Computed values

crystal & symmetry & case & method & surface energy per unit area [J m-2] \\
\hline
RbCeTe2 & R-3m & (10-11) surface, ending in half a plane of Rb over Te & r²SCAN+rVV10 & 0.53 \\
Ba2In5P5 & Pnma & (102) surface, ending in 2 In over 2 P & r²SCAN+rVV10 & 0.67 \\
CuOSbSe$_2$Sr & P2$_1$/m & (10$\bar{1}$)-oriented surface, outermost layer Cu, subsurface Se & DFT-r2SCAN & 0.30 \\
In$_3$RbS$_5$ & P2/m & (101)-oriented surface, outermost layer a half layer of Rb, subsurface Rb and S & r²SCAN+rVV10 & 0.42 \\